Q: What does SevenNet-l3i5 (machine-learned potential) give for ZnHfO<sub>3</sub> in No. 161?
A: The lowest q = 0 optical phonon frequency ν<sub>opt</sub> (minus sign if imaginary) is 44.29 cm^-1.

Q: What does rVV10 give for MgIn<sub>2</sub>Se<sub>4</sub> in No. 166 (remark: doubtful: the gap is so narrow that the bands may be crossed or inverted)?
A: The calculated band gap E<sub>g</sub> is 0.1 eV.

Q: What does PET-OMAD-S (machine-learned potential) give for NaScTe2 in P-3m1?
A: The cell volume per atom is 28 A^3/atom.

Q: What does SevenNet-l3i5 (machine-learned potential) give for Ga4PAsSb2 in R3m (at 1.5 GPa)?
A: The lowest q = 0 optical phonon frequency ν<sub>opt</sub> (minus sign if imaginary) is 40.27 cm^-1.

Q: What does DFT-r2SCAN give for wolframite-type InTaO<sub>4</sub> (-0.5% uniaxial strain along [010])?
A: The static ε<sub>r</sub> is 17.

Q: What does DFT-PBEsol give for AgCuCdSnSeS3 in P1 (+3% biaxial strain in the (010) plane)?
A: The lowest q = 0 optical phonon frequency ν<sub>opt</sub> (minus sign if imaginary) is 46.90 cm^-1.

Q: What does DFT-PBEsol give for Mg<sub>2</sub>CdZnO<sub>4</sub> in No. 115 (+2% biaxial strain in the (001) plane)?
A: The calculated band gap E<sub>g</sub> is 1.3 eV.

Task: estimate the DFT-PBEsol result for In<sub>4</sub>Al<sub>3</sub>P<sub>4</sub>Bi<sub>3</sub> in No. 160.
Answer: Voigt–Reuss–Hill shear modulus 22.74 GPa, Young's modulus (Voigt–Reuss–Hill average) 59.74 GPa, elastic stiffness coefficient c<sub>11</sub> 87.50 GPa, elastic stiffness coefficient c<sub>12</sub> 39.23 GPa, elastic stiffness coefficient c<sub>13</sub> 32.11 GPa and elastic stiffness coefficient c<sub>33</sub> 98.61 GPa

Task: estimate the DFT-PBEsol result for BaAu<sub>2</sub>SiSe<sub>2</sub>Te<sub>2</sub> in No. 5 (on the lattice of BaAg2SiSe2Te2).
Answer: calculated smallest valence-to-conduction band gap at the same k-point 0.371 eV

Task: estimate the DD-RSH-CAM result for HfThCl<sub>8</sub> in No. 119 (+0.5% biaxial strain in the (110) plane).
Answer: calculated band gap E<sub>g</sub> 5.8 eV

Task: estimate the PET-OMAD-S+D3(BJ) (machine-learned potential) result for MgZn4S4Se in R3m.
Answer: heat of formation -0.9 eV atom⁻¹

Task: estimate the PET-OMAD-S+D3(BJ) (machine-learned potential) result for KSbS<sub>2</sub> in No. 164.
Answer: cell volume per atom 24 A^3/atom

Q: What does rVV10 give for SnBr<sub>2</sub> in No. 12 (-1.5% uniaxial strain along [100])?
A: The strain energy is 0.232 meV/atom and the uniaxial stress σ (positive in tension) is -0.163 GPa.

Q: What does DD-r²SCANH+SOC give for Rb2ThBr2I4 in C2/m?
A: The calculated smallest valence-to-conduction band gap at the same k-point is 5.320 eV.

Q: What does DFT-PBEsol give for Ba2AgN in R3m (remark: doubtful)?
A: The static ε<sub>r</sub> is 29.

Task: estimate the DFT-PBEsol result for Zr<sub>4</sub>Te<sub>3</sub>Se in No. 5.
Answer: Voigt–Reuss–Hill shear modulus 60.17 GPa, Young's modulus (Voigt–Reuss–Hill average) 153.1 GPa, Poisson's ratio (Voigt–Reuss–Hill average) 0.272, polycrystalline longitudinal sound velocity 5.017 km s⁻¹, polycrystalline shear wave velocity 2.807 km s⁻¹ and Debye temperature from elastic constants 329.7 K